DFT results

crystal	symmetry	system	functional	result
VInSe$_4$	Pmn2$_1$	-0.8% biaxial strain in the (001) plane	PBE+D3(BJ)	a-axis lattice constant 3.437 Å; b-axis lattice constant 6.684 Å; lattice parameter c 11.38 Å; density 6.120 g/cm3; ⟨d$_{NN}$⟩ 2.510 Å; shortest V–neighbor distance in the first coordination shell 2.395 Å
CdZnGe2O6	R3	on the lattice of CdZnSn2O6	HSE06+D3(BJ)	calculated energy gap 2.3 eV